1. h-BN in P63/mmc, interstitial Ni, in the growth that favours it most, with chemical potentials relative to the elements of 0 eV for Ni: r2SCAN+rVV10 with HSE06 band edges (remark: a lower state may be missing; not checked against measurements) formation energy with Fermi level at valence band top (charge +1) 0.77 eV, formation energy with Fermi level at valence band top (charge 0) 3.21 eV, formation energy with Fermi level at valence band top (charge -1) 8.59 eV, formation energy with Fermi level at valence band top (charge -2) 13.66 eV, formation energy with Fermi level in mid gap 3.21 eV
2. InAl7N8 in Cm, interstitial Si, an ordered alloy, with chemical potentials relative to the elements of -2.71 eV for Si: r2SCAN with HSE06 band edges (remark: a lower state may be missing; not converged with the cell's size; not checked against measurements) formation energy with Fermi level at valence band top (charge +1) 7.87 eV, formation energy with Fermi level at valence band top (charge 0) 10.72 eV, formation energy with Fermi level at valence band top (charge -1) 14.26 eV, formation energy with Fermi level at valence band top (charge -2) 18.57 eV
3. 3C-CSi, Au atom occupying a Si lattice site, best-case growth conditions for incorporation, μ_Au = 0 eV and μ_Si = -0.59 eV with the elemental standard states as zero: r2SCAN with HSE06 band edges (remark: an unsure finite-size correction; not checked against measurements) formation energy with Fermi level at valence band top (charge -3) 12.96 eV
4. ordered Hf<sub>0.5</sub>Zr<sub>0.5</sub>O<sub>2</sub> in P2<sub>1</sub>, Sb atom occupying a Zr lattice site, atomically ordered alloy, growth limit most favourable to defect formation, antimony and zirconium chemical potentials of -0.57 and -7.32 eV, respectively, measured from the elements: r2SCAN with HSE06 band edges (remark: not checked against measurements) formation energy with Fermi level at valence band top (charge +1) -2.14 eV, formation energy with Fermi level at valence band top (charge 0) 1.26 eV, formation energy with Fermi level at valence band top (charge -1) 4.17 eV, formation energy with Fermi level in mid gap 0.71 eV
5. c-BP, interstitial Al atom, growth conditions chosen to minimise the dopant's formation energy, Al chemical potential -0.79 eV referenced to the element: r2SCAN with HSE06 band edges (remark: a lower state may be missing; an unsure finite-size correction; not checked against measurements) formation energy with Fermi level at valence band top (charge +3) 4.99 eV, formation energy with Fermi level at valence band top (charge +2) 5.75 eV, formation energy with Fermi level in mid gap 7.71 eV
6. 2H-MoSe2 in P63/mmc, Cr on Mo's site, in the growth that favours it most, with chemical potentials relative to the elements of -2.11 eV for Cr and -2.27 eV for Mo: r2SCAN+rVV10 with HSE06 band edges (remark: the defect may not keep this charge in a larger cell; not checked against measurements) formation energy with Fermi level at valence band top (charge -2) 3.59 eV
7. cubic diamond (C), interstitial Pd atom, growth conditions chosen to minimise the dopant's formation energy, Pd chemical potential 0 eV referenced to the element: r2SCAN with HSE06 band edges (remark: a lower state may be missing; an unsure finite-size correction; not checked against measurements) formation energy with Fermi level at valence band top (charge +2) 19.71 eV
8. tetragonal BaO<sub>3</sub>Ti in P4mm, Mg atom occupying a Ba lattice site, best-case growth conditions for incorporation, μ_Mg = -4.85 eV and μ_Ba = -5.65 eV with the elemental standard states as zero: r2SCAN with HSE06 band edges (remark: the perfect host is probably unstable at 0 K; not checked against measurements) formation energy with Fermi level at valence band top (charge +2) 0.42 eV, formation energy with Fermi level at valence band top (charge 0) 1.55 eV, formation energy with Fermi level in mid gap 1.55 eV
9. A-type La<sub>2</sub>O<sub>3</sub>, interstitial Ta atom, μ<sub>i</sub> = μ<sub>i</sub>(pure element) for every species: HSE06 (remark: a lower state may be missing; a hybrid suits this metal reservoir poorly; not checked against measurements) formation energy with Fermi level at valence band top (charge +3) -5.89 eV, formation energy with Fermi level at valence band top (charge +2) -2.20 eV, formation energy with Fermi level at valence band top (charge +1) 1.73 eV
10. zinc-blende CdS, Cr atom occupying a Cd lattice site, best-case growth conditions for incorporation, μ_Cr = -0.35 eV and μ_Cd = 0 eV with the elemental standard states as zero: r2SCAN with HSE06 band edges (remark: not checked against measurements) formation energy with Fermi level at valence band top (charge +2) -0.62 eV, formation energy with Fermi level at valence band top (charge +1) -0.21 eV, formation energy with Fermi level at valence band top (charge 0) 1.00 eV, formation energy with Fermi level at valence band top (charge -1) 3.46 eV, formation energy with Fermi level in mid gap 0.84 eV
11. monoclinic O<sub>2</sub>Zr, Sn atom occupying a Zr lattice site, best-case growth conditions for incorporation, μ_Sn = 0 eV and μ_Zr = -5.63 eV with the elemental standard states as zero: r2SCAN with HSE06 band edges (remark: not checked against measurements) formation energy with Fermi level at valence band top (charge 0) 0.56 eV, formation energy with Fermi level at valence band top (charge -1) 5.15 eV, formation energy with Fermi level at valence band top (charge -2) 9.35 eV, formation energy with Fermi level in mid gap 0.56 eV
12. rutile TiO2 in P42/mnm, S on O's site, in the growth that favours it most, with chemical potentials relative to the elements of -0.67 eV for S and -3.42 eV for O: r2SCAN with HSE06 band edges (remark: an unsure finite-size correction; not checked against measurements) formation energy with Fermi level at valence band top (charge +6) -11.13 eV
13. β-N<sub>4</sub>Si<sub>3</sub>, interstitial As atom, growth conditions chosen to minimise the dopant's formation energy, As chemical potential 0 eV referenced to the element: r2SCAN with HSE06 band edges (remark: a lower state may be missing; an unsure finite-size correction; not checked against measurements) formation energy with Fermi level at valence band top (charge +3) 1.50 eV
14. zinc-blende CdTe in F-43m, Sn atom occupying a Te lattice site, best-case growth conditions for incorporation, μ_Sn = 0 eV and μ_Te = -1.03 eV with the elemental standard states as zero: r2SCAN+rVV10 with HSE06 band edges (remark: not checked against measurements) formation energy with Fermi level at valence band top (charge +3) 1.41 eV, formation energy with Fermi level at valence band top (charge +2) 1.01 eV, formation energy with Fermi level at valence band top (charge +1) 1.56 eV, formation energy with Fermi level at valence band top (charge 0) 1.97 eV, formation energy with Fermi level at valence band top (charge -2) 4.38 eV, formation energy with Fermi level in mid gap 1.97 eV
15. zinc-blende AlAs in F-43m, interstitial Mg atom, μ<sub>i</sub> = μ<sub>i</sub>(pure element) for every species: HSE06 (remark: a lower state may be missing; the guest may have taken a host atom's site; not checked against measurements) formation energy with Fermi level at valence band top (charge 0) 2.56 eV
16. α-CaF<sub>2</sub>, interstitial As atom, growth conditions chosen to minimise the dopant's formation energy, As chemical potential 0 eV referenced to the element: r2SCAN with HSE06 band edges (remark: a lower state may be missing; not checked against measurements) formation energy with Fermi level at valence band top (charge +2) -3.50 eV, formation energy with Fermi level at valence band top (charge +1) 1.22 eV, formation energy with Fermi level at valence band top (charge 0) 7.24 eV, formation energy with Fermi level at valence band top (charge -1) 13.30 eV, formation energy with Fermi level at valence band top (charge -3) 27.52 eV, formation energy with Fermi level in mid gap 5.94 eV
17. zinc-blende InSb in F-43m, interstitial N, in the growth that favours it most, with chemical potentials relative to the elements of -1.03 eV for N: r2SCAN+rVV10 with HSE06 band edges (remark: an unsure finite-size correction; a lower state may be missing; not checked against measurements) formation energy with Fermi level at valence band top (charge +1) 3.72 eV, formation energy with Fermi level at valence band top (charge 0) 3.87 eV, formation energy with Fermi level at valence band top (charge -1) 4.47 eV, formation energy with Fermi level in mid gap 3.87 eV
18. hexagonal GaN, Si atom occupying a N lattice site, μ<sub>i</sub> = μ<sub>i</sub>(pure element) for every species: HSE06 (remark: an unsure finite-size correction; not checked against measurements) formation energy with Fermi level at valence band top (charge +5) 1.77 eV
19. rhombohedral LiNbO<sub>3</sub> in R3c, interstitial As atom, growth conditions chosen to minimise the dopant's formation energy, As chemical potential 0 eV referenced to the element: r2SCAN with HSE06 band edges (remark: a lower state may be missing; an unsure finite-size correction; the guest may have taken a host atom's site; not checked against measurements) formation energy with Fermi level at valence band top (charge +5) -13.14 eV, formation energy with Fermi level in mid gap -0.57 eV
20. AsGeSe in Pnna, interstitial Si atom, growth conditions chosen to minimise the dopant's formation energy, Si chemical potential -0.51 eV referenced to the element: r2SCAN+rVV10 with HSE06 band edges (remark: a lower state may be missing; the guest may have taken a host atom's site; not checked against measurements) formation energy with Fermi level at valence band top (charge 0) 2.62 eV, formation energy with Fermi level in mid gap 2.62 eV
21. ferroelectric orthorhombic HfO<sub>2</sub>, Cu atom occupying a Hf lattice site, μ<sub>i</sub> = μ<sub>i</sub>(pure element) for every species: HSE06 (remark: a hybrid suits this metal reservoir poorly; not checked against measurements) formation energy with Fermi level at valence band top (charge -2) 14.88 eV, formation energy with Fermi level at valence band top (charge -3) 19.06 eV
22. ordered In<sub>0.75</sub>Al<sub>0.25</sub>As in P-43m, Zn atom occupying an In lattice site, atomically ordered alloy, growth limit most favourable to defect formation, zinc and indium chemical potentials of -0.2 and -0.52 eV, respectively, measured from the elements: r2SCAN+rVV10 with HSE06 band edges (remark: not checked against measurements) formation energy with Fermi level at valence band top (charge -1) 0.74 eV, formation energy with Fermi level in mid gap 0.22 eV
23. zinc-blende GaSb, Co atom occupying a Ga lattice site, best-case growth conditions for incorporation, μ_Co = -0.16 eV and μ_Ga = -0.26 eV with the elemental standard states as zero: r2SCAN+rVV10 with HSE06 band edges (remark: an unsure finite-size correction; not checked against measurements) formation energy with Fermi level at valence band top (charge 0) 1.49 eV, formation energy with Fermi level at valence band top (charge -1) 1.60 eV, formation energy with Fermi level at valence band top (charge -2) 2.55 eV, formation energy with Fermi level at valence band top (charge -3) 4.26 eV, formation energy with Fermi level in mid gap 1.16 eV
24. α-Ga<sub>2</sub>O<sub>3</sub>, Ta atom occupying a Ga lattice site, best-case growth conditions for incorporation, μ_Ta = -2.61 eV and μ_Ga = -0.17 eV with the elemental standard states as zero: r2SCAN with HSE06 band edges + a polaron self-interaction correction (remark: not checked against measurements) formation energy with Fermi level at valence band top (charge +1) -1.95 eV
25. zinc-blende AsGa, Au atom occupying a Ga lattice site, best-case growth conditions for incorporation, μ_Au = 0 eV and μ_Ga = -0.83 eV with the elemental standard states as zero: r2SCAN with HSE06 band edges (remark: the defect may not keep this charge in a larger cell; not checked against measurements) formation energy with Fermi level at valence band top (charge +1) 1.64 eV
26. B-Nb2O5 in C2/c, P on O's site, on the 4e site with 2 Nb neighbours at a mean 1.93 Å, in the growth that favours it most, with chemical potentials relative to the elements of -1 eV for P and -3.19 eV for O: r2SCAN with HSE06 band edges (remark: a lower state may be missing; not checked against measurements) formation energy with Fermi level at valence band top (charge +3) -5.54 eV, formation energy with Fermi level at valence band top (charge +1) 1.28 eV, formation energy with Fermi level at valence band top (charge 0) 4.57 eV, formation energy with Fermi level at valence band top (charge -1) 7.56 eV
27. rock-salt MgO, Al atom occupying a Mg lattice site, best-case growth conditions for incorporation, μ_Al = 0 eV and μ_Mg = -0.34 eV with the elemental standard states as zero: r2SCAN with HSE06 band edges + a hydrogenic model with r2SCAN's band mass (remark: not checked against measurements) formation energy with Fermi level at valence band top (charge 0) 2.45 eV
28. FeSi-type RuSi, interstitial Cr atom, growth conditions chosen to minimise the dopant's formation energy, Cr chemical potential -0.02 eV referenced to the element: r2SCAN with HSE06 band edges (remark: an unsure finite-size correction; a lower state may be missing; not checked against measurements) formation energy with Fermi level at valence band top (charge +4) 4.22 eV, formation energy with Fermi level at valence band top (charge +3) 4.26 eV, formation energy with Fermi level at valence band top (charge +2) 4.63 eV, formation energy with Fermi level in mid gap 5.37 eV
29. ordered Ga<sub>0.125</sub>Al<sub>0.875</sub>N in Cm, interstitial Si atom, atomically ordered alloy, each species in equilibrium with its pure elemental phase: HSE06 (remark: a lower state may be missing; not checked against measurements) formation energy with Fermi level at valence band top (charge -2) 17.66 eV
30. rhombohedral perovskite AlLaO<sub>3</sub>, interstitial Na atom, growth conditions chosen to minimise the dopant's formation energy, Na chemical potential 0 eV referenced to the element: r2SCAN with HSE06 band edges (remark: a lower state may be missing; not checked against measurements) formation energy with Fermi level at valence band top (charge +1) 1.74 eV, formation energy with Fermi level in mid gap 4.40 eV
31. Si2ON2 in Cmc21, Ti on Si's site, in the growth that favours it most, with chemical potentials relative to the elements of -2.87 eV for Ti and -1.69 eV for Si: r2SCAN with HSE06 band edges (remark: not checked against measurements) formation energy with Fermi level at valence band top (charge 0) 1.30 eV, formation energy with Fermi level at valence band top (charge -1) 5.96 eV, formation energy with Fermi level at valence band top (charge -2) 12.18 eV, formation energy with Fermi level in mid gap 1.30 eV
32. wurtzite ZnO in P63mc, Re on Zn's site, in the growth that favours it most, with chemical potentials relative to the elements of 0 eV for Re and -0.82 eV for Zn: r2SCAN with HSE06 band edges (remark: an unsure finite-size correction; not checked against measurements) formation energy with Fermi level at valence band top (charge +4) -3.30 eV, formation energy with Fermi level at valence band top (charge +3) -3.14 eV, formation energy with Fermi level in mid gap 0.68 eV